[r²SCAN] Rh (P63/mmc), -1% biaxial strain in the (0001) plane: theoretical band gap = 0.00 eV; vs measured: unstrained Rh (Fm-3m): band gap = 0 eV (a metal, no gap)